DFT results

r²SCAN+rVV10 run on YAgTe2 (yttrium silver telluride) in P-421m finished: total magnetic moment per atom = 0.00 μB per atom
DFT (r2SCAN) run on FeTa2S6 (iron tantalum sulfide) in P-31m (remark: the magnetic order is undecided) finished: largest atom-resolved magnetic moment = 3.30 μ_B, saturation magnetization = 0.00 T, unsigned degree of spin polarisation at E_F = 0.00 %
r²SCAN+rVV10 run on CuAu2NbTe4 (copper gold niobium telluride) in P-42m finished: rigidity modulus = 21 GPa, Young modulus = 52 GPa
hybrid DFT (HSE06) run on In4AsP3 in Amm2 finished: calculated bandgap energy = 1.04 eV
DFT (r2SCAN) run on Sc-Fe-Al compound Sc2Fe3Al in P63/mmc, (11-23) surface plane finished: γ_surf = 1.92 J/m²
DFT-PBEsol run on La4Os6O19 (lanthanum osmium oxide) in I23 finished: total magnetic moment per atom = 0.00 μB per atom
DFT (r2SCAN) run on 6H-BaTcO3, (21-30) surface plane finished: γ_surf = 1.34 J/m²
DFT (r2SCAN) run on Li4MgGe in P-3m1 finished: bulk modulus K = 29 GPa
DFT (r2SCAN) run on Zn2OSe in I-42d finished: crystallographic density D_x = 5.71 g/cm³, energy relative to competing phases = 102 meV/atom, cohesive energy = 3.22 eV/atom
DFT (r2SCAN) run on Th2SnN2 (thorium tin nitride) in I4/mmm finished: total magnetic moment per atom = 0.00 μB per atom
DFT (r2SCAN) run on Cs2SiO2(OH)2 in P-1 finished: bulk modulus K = 24 GPa
r²SCAN+rVV10 run on rock-salt ScAs in Fm-3m finished: heat of formation = -1.61 eV/atom; vs observed: formation enthalpy = -268 kJ/mol, or -1.39 eV/atom (298 K)
DFT (r2SCAN) run on Gd-Co-Ga compound GdCoGa5 in P4/mmm, (1 1 2) surface plane finished: work function φ = 4.16 eV
DFT (r2SCAN) run on LiMoN2 (lithium molybdenum nitride) in R3m finished: rigidity modulus = 80 GPa, Young modulus = 208 GPa
r²SCAN+U run on Mg6ZnMnO8 (magnesium zinc manganese oxide) in P4/mmm finished: heat of formation = -2.72 eV/atom
DFT (LDA) run on HgCo2S4 in Fd-3m, compare: mixture finished: V_0 (LDA) = 16.06 Å3/atom, LDA-calculated formation enthalpy ΔH_f at 0 K = -0.485 eV/atom
HSE06 with spin-orbit coupling run on AgPdO2 (silver palladium oxide) in P2/m finished: calculated bandgap energy = 1.22 eV
AFQMC on cohesion (with the RPA's size correction) run on PbSnS2 in Pmc21 finished: cohesive energy from auxiliary-field quantum Monte Carlo = 3.769 eV/atom, relative correlation contribution to the cohesive energy = 53 %
DD-r²SCANH with spin-orbit coupling run on CsYBeTe3 (cesium yttrium beryllium telluride) in Cmcm finished: smallest vertical gap relative to the band gap E_g, both from DD-r2SCANH = 0.13 eV
DFT (r2SCAN) run on ScCu2Si2 (scandium copper silicide) in I4/mmm finished: heat of formation = -0.53 eV/atom
hybrid DFT (HSE06) run on Ni2V4O9 (nickel vanadium oxide) in Cc finished: calculated bandgap energy = 1.91 eV
DFT (r2SCAN) run on Ti in P6/mmm, no spin finished: calculated bandgap energy = 0.00 eV; vs observed: Ti (P63/mmc): band gap = 0 eV (a metal, no gap)
hybrid DFT (HSE06) run on AlAsO3 (aluminum arsenite) in R-3 finished: calculated bandgap energy = 5.24 eV
AFQMC on cohesion (with the RPA's size correction) run on NaCaP (sodium calcium phosphide) in P-62m finished: cohesive energy from auxiliary-field quantum Monte Carlo = 3.05 eV/atom, relative correlation contribution to the cohesive energy = 41 %
SCAN run on Mn5Ir in Cmmm (remark: the magnetic order is undecided) finished: largest atom-resolved magnetic moment = 3.72 μ_B, saturation magnetization = 0.41 T, unsigned degree of spin polarisation at E_F = 22 %, energy of the lowest non-ferromagnetic order relative to the ferromagnetic state = -499 meV per magnetic atom
DFT (r2SCAN) run on Rh-Hg compound RhHg4 in Im-3m finished: cell volume per atom = 24.5 Å3/atom
r²SCAN+rVV10 run on MnFe2B4 in Immm, no spin finished: crystallographic density D_x = 6.67 g/cm³, cohesive energy = 5.62 eV/atom, density of states at the Fermi energy = 0.587 per eV per atom
DFT (r2SCAN) run on HfNi4As2 (hafnium nickel arsenide) in P42/mnm, (2 0 1) surface plane, NSP calculation finished: work function φ = 4.54 eV
hybrid DFT (HSE06) run on ZnInAsSe in R3m finished: calculated smallest direct gap = 1.03 eV
r²SCAN+rVV10 run on Li2SO4·H2O in P21 finished: crystallographic density D_x = 2.15 g/cm³, energy relative to competing phases = -6 meV/atom, cohesive energy = 4.30 eV/atom; vs observed: density = 2.02 g/cm³ (specific gravity relative to water)
r²SCAN+rVV10 run on KCaCl3 (potassium calcium chloride) in Pnma finished: total magnetic moment per atom = 0.00 μB per atom
r²SCAN+DMFT at 600 K with a fixed double counting, paramagnetic run on Heusler Co2FeIn finished: E_g (DMFT, paramagnetic) = 0.0 eV, highest DMFT-calculated instantaneous local moment along the quantization axis = 2.87 μ_B, max. long-lived local moment m_z (DMFT, PM phase) = 2.68 μ_B